Computed values

According to r2SCAN+rVV10, a neutral Mg-on-In antisite (site 4 of 5) in MgIn12Sn3 in No. 123 (32-site supercell) has a density of states within about 0.4 eV of the Fermi level of 0.422 states/eV per atom. According to rMS-RPBEl, TiGaO3 in No. 161 has a density of states within about 0.4 eV of the Fermi level of 0.543 states/eV per atom, a spin polarisation near the Fermi level of 99.20 % and a largest spin moment on one atom of 0.904 μB. At the LAK level, scandium monosilicide in No. 11 shows a density of states within about 0.4 eV of the Fermi level of 0.462 states/eV per atom. At the DFT-LDA level, Y8Sn5Bi in No. 82 shows a density of states within about 0.4 eV of the Fermi level of 0.673 states/eV per atom. At the r2SCAN+SOC level, a neutral Au-site vacancy in Ba4Rh2AuZn in No. 187 (32-site supercell) shows a density of states within about 0.4 eV of the Fermi level of 0.707 states/eV per atom. According to HSE06 hybrid DFT, Sn substituting for Fe in cubic perovskite SrFeO3 in Pm-3m (1 in 7) has a density of states within about 0.4 eV of the Fermi level of 0.011 states/eV per atom, a net spin moment of the cell of 24 μB and a largest spin moment on one atom of 3.450 μB. According to HSE06 hybrid DFT, InGaSb2 in C222 has a density of states within about 0.4 eV of the Fermi level of 0.367 states/eV per atom. According to r2SCAN meta-GGA, Mn substituting for Cr in CrNi6Sn in P4/mmm (1 in 4) (remark: doubtful: the cells may be in different spin or electronic states, so their differences needn't come from the stated change) has a density of states within about 0.4 eV of the Fermi level of 0.882 states/eV per atom, a spin polarisation near the Fermi level of 6.15 % and a net spin moment of the cell of 19.87 μB. According to DFT-LDA, a neutral Nb-on-Y antisite in YNbSn in P4/nmm (24-atom cell) has a density of states within about 0.4 eV of the Fermi level of 0.815 states/eV per atom. At the r2SCAN+SOC level, substitutional Pt on the Zr site (3-fold site) in hexagonal zirconium monoxide (5.56% Pt doping) shows a density of states within about 0.4 eV of the Fermi level of 0.163 states/eV per atom. At the r2SCAN meta-GGA level, substitutional N on the O site in Ca6In2O in No. 225 (1 in every 4 substituted) (remark: doubtful) shows a density of states within about 0.4 eV of the Fermi level of 0.679 states/eV per atom. According to r2SCAN meta-GGA, substitutional Ge on the Sn site (5-fold site) in Ba2Ag4InSn3 in No. 21 (1 in every 9 substituted) has a density of states within about 0.4 eV of the Fermi level of 0.483 states/eV per atom. According to mBEEF, Mg5NiRh5P in No. 1 (two widely spaced dopants) has a density of states within about 0.4 eV of the Fermi level of 0.294 states/eV per atom. According to HISS, substitutional Bi on the Si site in LaCu2GeSi in No. 107 (1 in every 5 substituted) has a density of states within about 0.4 eV of the Fermi level of 0.186 states/eV per atom. At the optB88-vdW level, substitutional Zn on the Al site (8-fold site) in LaPt4Al3 in No. 166 (1 in every 21 substituted) shows a density of states within about 0.4 eV of the Fermi level of 0.306 states/eV per atom. At the vdW-DF-cx level, substitutional Pt on the Pd site in CaPd2Zn2 in No. 127 (1 in every 12 substituted) shows a density of states within about 0.4 eV of the Fermi level of 0.334 states/eV per atom. At the GGA-PBEsol level, Cu substituting for Zn in HfZnAl2 in P4/mmm (1 in 8) shows a density of states within about 0.4 eV of the Fermi level of 0.267 states/eV per atom. According to r2SCAN+D3(BJ)+SOC, a neutral Sc vacancy (next to 3 Au, 4 Ga and 1 Zn) in Sc4AuZnGa2 in R-3m (32-atom cell) has a density of states within about 0.4 eV of the Fermi level of 0.574 states/eV per atom. At the r2SCAN meta-GGA level, a neutral Pd-site vacancy (site 1 of 4) in Sc2HfPd9 in No. 123 (24-site supercell) shows a density of states within about 0.4 eV of the Fermi level of 0.418 states/eV per atom. At the HSE12s level, substitutional Ta on the Zr site in Zr2Fe2In in No. 127 (1 in every 12 substituted) shows a density of states within about 0.4 eV of the Fermi level of 0.415 states/eV per atom, a spin polarisation near the Fermi level of 5.14 %, a net spin moment of the cell of 30.55 μB and a largest spin moment on one atom of 3.386 μB. According to GGA-PBEsol, substitutional Ga on the Co site in D019 MoCo3 (1 in every 18 substituted) has a density of states within about 0.4 eV of the Fermi level of 0.947 states/eV per atom, a spin polarisation near the Fermi level of 0.04 %, a net spin moment of the cell of 0.278 μB and a largest spin moment on one atom of 0.053 μB. According to optB88-vdW, substitutional Bi on the Sb site in Hf5GaSb3 in No. 193 (1 in every 12 substituted) has a density of states within about 0.4 eV of the Fermi level of 0.426 states/eV per atom. According to GGA-PBEsol, Al substituting for In in Sc3Pd2In3 in P-62m (1 in 9) has a density of states within about 0.4 eV of the Fermi level of 0.584 states/eV per atom. At the GGA-PBEsol level, Y8Ge3SbTe4 in No. 166 shows a density of states within about 0.4 eV of the Fermi level of 0.228 states/eV per atom. According to r2SCAN meta-GGA, substitutional Zr on the Nb site (site 6 of 6) in Nb14PtSn in No. 65 (7.14% Zr doping) has a density of states within about 0.4 eV of the Fermi level of 1.014 states/eV per atom. According to SCAN+rVV10, Mn2Pd4InSn in No. 166 has a density of states within about 0.4 eV of the Fermi level of 0.377 states/eV per atom, a spin polarisation near the Fermi level of -16.20 % and a largest spin moment on one atom of 4.151 μB. According to r2SCAN meta-GGA, V3MoRu12 in No. 44 (remark: doubtful: the cells may differ in a second way, such as a distortion that only some of them made, so their differences needn't come from the stated change) has a density of states within about 0.4 eV of the Fermi level of 1.051 states/eV per atom and an energy of mixing from VRu3 and MoRu3 in the P63/mmc structure of 3.031 meV/atom. At the AM05 level, substitutional Co on the Cu site (site 4 of 4) in Mo3Cu4Al4 in No. 8 (1 in every 12 substituted) shows a density of states within about 0.4 eV of the Fermi level of 0.557 states/eV per atom. At the optB88-vdW level, MgRu2Al3 in No. 123 (remark: doubtful) shows a density of states within about 0.4 eV of the Fermi level of 0.274 states/eV per atom. According to r2SCAN meta-GGA, Ti6BSb2 in No. 189 has a density of states within about 0.4 eV of the Fermi level of 0.575 states/eV per atom. According to r2SCAN meta-GGA, a neutral Cu-on-Nb antisite in Nb2MoCu in No. 123 (32-site supercell) has a density of states within about 0.4 eV of the Fermi level of 0.735 states/eV per atom. According to HSE06 hybrid DFT, a neutral Rh-site vacancy in Ba4RhO in No. 10 (24-site supercell) has a density of states within about 0.4 eV of the Fermi level of 0.609 states/eV per atom.